r²SCAN+rVV10 run on La3NTe3 (space group C2/m) finished: calculated E_g (direct) = 1.62 eV
r²SCAN+rVV10 run on triclinic Sc7InGa2S12 (space group P-1) finished: total magnetic moment per atom = 0.00 μ_B/atom
r²SCAN+rVV10 run on rhombohedral La5RhTe4 (space group R-3m) finished: shear modulus of elasticity = 24 GPa, tensile modulus = 64 GPa
r²SCAN+rVV10, against HSE06's band edges run on monoclinic BiSbO3 (space group P21/c), Sn replacing Sb (SnSb) finished: donor energy level below the bottom of the conduction band = 1.79 eV, energy of the defect's acceptor level (E_VBM = 0) = 1.57 eV, deepest defect transition level, from the nearer of the VBM and CBM = 1.57 eV
r²SCAN run on CuSi (space group Cmcm) finished: total magnetic moment per atom = 0.00 μ_B/atom
r²SCAN+rVV10 run on tetragonal Ti3Cu2ZnGa6 (space group P4/mmm) finished: bulk modulus B_0 = 130 GPa
r²SCAN run on monoclinic Y2Sc2Zr3Ta4C8 (space group C2/m) finished: density = 7.71 g/cm^3, formation energy ΔE_cp relative to the most competing phases = 83 meV atom⁻¹, cohesive energy = 7.34 eV atom⁻¹, density of states at the Fermi level = 0.49 per eV per atom
r²SCAN run on BiNb3O9 (space group P21), no spin finished: enthalpy of formation = -2.61 eV atom⁻¹
r²SCAN run on CaMg4ZnN4 (space group P-31m) finished: density = 3.29 g/cm^3, formation energy ΔE_cp relative to the most competing phases = 177 meV atom⁻¹, cohesive energy = 3.63 eV atom⁻¹
r²SCAN+rVV10 run on rhombohedral MgW2N4(0001) (space group R-3m) finished: work function φ = 6.95 eV
HSE06 run on hexagonal Y3CuSiS7 (space group P63) finished: enthalpy of formation = -1.72 eV atom⁻¹
r²SCAN+rVV10 run on Nb2PdS4 (space group R-3m) (remark: the magnetic order is undecided) finished: largest atom-resolved magnetic moment = 0.16 μB, μ_0M = 0.01 T, magnitude of the spin polarization at the Fermi level = 7 %, FM stabilisation energy against the most favourable competing order = 0.0 meV per magnetic atom
rev-vdW-DF2 run on kawazulite (Bi2Te2Se) finished: enthalpy of formation = -0.29 eV atom⁻¹ [observed: formation enthalpy -112 kJ/mol]
r²SCAN run on triclinic KNa11Rh6F36 (space group P1) (remark: the magnetic order is undecided) finished: largest atom-resolved magnetic moment = 0.59 μB, μ_0M = 0.09 T, FM stabilisation energy against the most favourable competing order = 0.0 meV per magnetic atom
G0W0 from r²SCAN run on tetragonal SrY2Al2O7 (space group I4/mmm) finished: calculated E_g^G₀W₀ = 6.33 eV
r²SCAN+U run on rhombohedral Ni5SiO7 (space group R3m) finished: shear modulus of elasticity = 103 GPa
derived from HSE06, and from the study of self-trapping (r²SCAN, with the carrier's self-interaction removed), with any spin-orbit correction run on rhombohedral Rb2CaHgF6 (space group R3) finished: calculated self-trapped electron level above the VBM (any SOC correction included in the gap) = 1.53 eV
r²SCAN+rVV10 run on monoclinic KNbTe2 (space group P21/m) finished: total magnetic moment per atom = 0.00 μ_B/atom
r²SCAN+rVV10 run on rhombohedral Cs2InGaF6(10-11) (space group R3) (remark: perhaps lowered by a distortion) finished: surface energy γ = 0.35 J m⁻²
r²SCAN run on tetragonal V6TcRh (space group I4/mmm) finished: shear modulus of elasticity = 97 GPa, tensile modulus = 255 GPa
r²SCAN+U run on triclinic Ba8Cu3(HAsO4)(AsO4)6(SO4) (space group P1) finished: bulk modulus B_0 = 52 GPa
NEVPT2 run on orthorhombic Ga4(P2O7)3 (space group P21212) finished: E(⁴T_2) of Cr³⁺ = 1.90 eV, Cr(III) ⁴T1(F) vertical excitation energy = 2.89 eV
r²SCAN+rVV10 run on orthorhombic Cd2ZnSe3 (space group Pnma) finished: total magnetic moment per atom = 0.00 μ_B/atom
r²SCAN run on monoclinic Sb2O5 (space group C2/c) finished: density = 6.65 g/cm^3, cohesive energy = 4.17 eV atom⁻¹ [observed: density 6.7 g/cm³, cohesive energy 4.2 eV per atom]